Simulation summary

a single Sn dopant in HfO2 at a relative chemical potential Δμ(O) of −2 eV was studied in VASP (PBEsol, Makov-Payne), where its first-electron thermal trap depth below the CBM equals 0.444 eV, its optical trap depth of the first electron equals 1.40 eV and its BE equals 0.000 eV.